ZrNbSi2As2 (No. 99), cell parameters taken from TiNbSi2As2 by r2SCAN -> basal-plane ρe-ph at room temperature 14.88 μΩ·cm, c-axis ρe-ph at room temperature 57.83 μΩ·cm, λ 0.323, 300 K electron mean free path 11.12 nm
Ag2RhCu (P4mm), on the lattice of Ir2RhCu by PBEsol -> basal-plane ρe-ph at room temperature 10.40 μΩ·cm, c-axis ρe-ph at room temperature 14.84 μΩ·cm, λ 0.228, 300 K electron mean free path 9.142 nm
CaZr2Pt2 (No. 139) by r2SCAN -> basal-plane ρe-ph at room temperature 24.26 μΩ·cm, c-axis ρe-ph at room temperature 14.86 μΩ·cm, λ 0.206, 300 K electron mean free path 12.53 nm
In3P2As (No. 164), ε_[0001] = -0.5%, uniaxial by r2SCAN -> basal-plane ρe-ph at room temperature 43.65 μΩ·cm, c-axis ρe-ph at room temperature 43.92 μΩ·cm, λ 1.073, 300 K electron mean free path 2.890 nm
SrAuPtSi2 (No. 119) by r2SCAN -> basal-plane ρe-ph at room temperature 44.50 μΩ·cm, c-axis ρe-ph at room temperature 30.07 μΩ·cm, λ 0.960, 300 K electron mean free path 3.937 nm
WRh (P4/mmm) by r2SCAN -> basal-plane ρe-ph at room temperature 7.241 μΩ·cm, c-axis ρe-ph at room temperature 7.207 μΩ·cm, λ 0.345, 300 K electron mean free path 12.86 nm
Mo4AuC2As (No. 187) by r2SCAN (remark: doubtful) -> basal-plane ρe-ph at room temperature 95.13 μΩ·cm, c-axis ρe-ph at room temperature 139.5 μΩ·cm, λ 1.510, 300 K electron mean free path 1.294 nm
Zr2Ge (No. 140) by r2SCAN (remark: doubtful: two programs disagree under PBEsol) -> basal-plane ρe-ph at room temperature 33.91 μΩ·cm, c-axis ρe-ph at room temperature 12.21 μΩ·cm, λ 0.248
LaInAlGe2 (P3m1), on the lattice of SrInAlGe2 by PBEsol -> basal-plane ρe-ph at room temperature 39.16 μΩ·cm, c-axis ρe-ph at room temperature 85.40 μΩ·cm, λ 0.602, 300 K electron mean free path 4.028 nm
CaRhSi3 (No. 107), cell parameters taken from CaRhGe3 by PBEsol -> basal-plane ρe-ph at room temperature 42.31 μΩ·cm, c-axis ρe-ph at room temperature 33.45 μΩ·cm, λ 0.651, 300 K electron mean free path 4.802 nm
Mo2NiSi2 (P4/mbm) by r2SCAN (remark: doubtful) -> basal-plane ρe-ph at room temperature 111.5 μΩ·cm, c-axis ρe-ph at room temperature 69.93 μΩ·cm, λ 0.360, 300 K electron mean free path 3.083 nm
V3Pd4 (No. 191) by PBEsol -> basal-plane ρe-ph at room temperature 31.86 μΩ·cm, c-axis ρe-ph at room temperature 23.95 μΩ·cm, λ 0.533, 300 K electron mean free path 3.992 nm
CuO (P42/mmc), +2.4% uniaxial strain along [001] by PBEsol -> basal-plane ρe-ph at room temperature 43.65 μΩ·cm, c-axis ρe-ph at room temperature 21.09 μΩ·cm, λ 0.402, 300 K electron mean free path 3.849 nm
ReRu2 (No. 194) by r2SCAN -> basal-plane ρe-ph at room temperature 8.879 μΩ·cm, c-axis ρe-ph at room temperature 9.744 μΩ·cm, λ 0.441, 300 K electron mean free path 8.606 nm
Ta3Nb2Rh (No. 123) by r2SCAN -> basal-plane ρe-ph at room temperature 17.30 μΩ·cm, c-axis ρe-ph at room temperature 38.64 μΩ·cm, λ 0.691, 300 K electron mean free path 4.962 nm
Ba4SiP (No. 123) by PBEsol (remark: doubtful) -> basal-plane ρe-ph at room temperature 96.06 μΩ·cm, c-axis ρe-ph at room temperature 109.7 μΩ·cm, λ 0.322, 300 K electron mean free path 3.580 nm
BaPd2Si (R-3m), on the lattice of BaPd2Ga by r2SCAN -> basal-plane ρe-ph at room temperature 14.22 μΩ·cm, c-axis ρe-ph at room temperature 277.5 μΩ·cm, λ 0.547, 300 K electron mean free path 5.851 nm
Sr4AuGa (No. 123) by r2SCAN -> basal-plane ρe-ph at room temperature 37.42 μΩ·cm, c-axis ρe-ph at room temperature 35.46 μΩ·cm, λ 0.348, 300 K electron mean free path 7.219 nm
WNi3 (P63/mmc), on the lattice of WIr3 by PBEsol -> basal-plane ρe-ph at room temperature 53.28 μΩ·cm, c-axis ρe-ph at room temperature 119.6 μΩ·cm, λ 0.465, 300 K electron mean free path 2.873 nm
Pt5AlP (No. 123) by r2SCAN -> basal-plane ρe-ph at room temperature 24.80 μΩ·cm, c-axis ρe-ph at room temperature 15.73 μΩ·cm, λ 0.151, 300 K electron mean free path 22.15 nm
Pd2AgZn6 (No. 189) by r2SCAN -> basal-plane ρe-ph at room temperature 8.870 μΩ·cm, c-axis ρe-ph at room temperature 16.75 μΩ·cm, λ 0.467, 300 K electron mean free path 10.43 nm
RhCu3 (No. 187) by r2SCAN -> basal-plane ρe-ph at room temperature 7.705 μΩ·cm, c-axis ρe-ph at room temperature 10.04 μΩ·cm, λ 0.373, 300 K electron mean free path 10.47 nm
BaAg2PtSi (I4mm) by r2SCAN -> basal-plane ρe-ph at room temperature 58.69 μΩ·cm, c-axis ρe-ph at room temperature 64.49 μΩ·cm, λ 0.854, 300 K electron mean free path 3.439 nm
CaF2-type CoSi2, under biaxial strain of +1% in the (001) plane by PBEsol -> basal-plane ρe-ph at room temperature 9.297 μΩ·cm, c-axis ρe-ph at room temperature 9.691 μΩ·cm, λ 0.388, 300 K electron mean free path 10.48 nm; vs experiment: unstrained CoSi2 (Fm-3m): resistivity = 17.25 μΩ cm; unstrained CoSi2 (fluorite, Fm-3m): resistivity = 15 μΩ cm (298 K, approximate)
ScNiSi (No. 189) by r2SCAN -> basal-plane ρe-ph at room temperature 31.98 μΩ·cm, c-axis ρe-ph at room temperature 18.74 μΩ·cm, λ 0.251, 300 K electron mean free path 9.221 nm
TiVN (No. 156) by PBEsol (remark: doubtful) -> basal-plane ρe-ph at room temperature 43.81 μΩ·cm, c-axis ρe-ph at room temperature 35.73 μΩ·cm, λ 0.184, 300 K electron mean free path 7.316 nm
Mg7Zn (P-6m2) by r2SCAN -> basal-plane ρe-ph at room temperature 8.402 μΩ·cm, c-axis ρe-ph at room temperature 7.329 μΩ·cm, λ 0.298, 300 K electron mean free path 16.82 nm
Hf2V3Ag (No. 166) by r2SCAN (remark: doubtful) -> basal-plane ρe-ph at room temperature 85.93 μΩ·cm, c-axis ρe-ph at room temperature 95.89 μΩ·cm, λ 0.936, 300 K electron mean free path 1.454 nm
Mg7Ga (No. 187) by PBEsol -> basal-plane ρe-ph at room temperature 10.94 μΩ·cm, c-axis ρe-ph at room temperature 10.07 μΩ·cm, λ 0.395, 300 K electron mean free path 11.49 nm
Ir2Au (No. 139) by r2SCAN -> basal-plane ρe-ph at room temperature 14.01 μΩ·cm, c-axis ρe-ph at room temperature 13.74 μΩ·cm, λ 0.412, 300 K electron mean free path 7.000 nm
Sc3HfSb2C2 (No. 156) by PBEsol (remark: doubtful) -> basal-plane ρe-ph at room temperature 26.00 μΩ·cm, c-axis ρe-ph at room temperature 95.09 μΩ·cm, λ 0.613, 300 K electron mean free path 4.648 nm
TaNb2V2N5 (No. 156) by PBEsol (remark: doubtful) -> basal-plane ρe-ph at room temperature 27.61 μΩ·cm, c-axis ρe-ph at room temperature 49.17 μΩ·cm, λ 0.092, 300 K electron mean free path 24.31 nm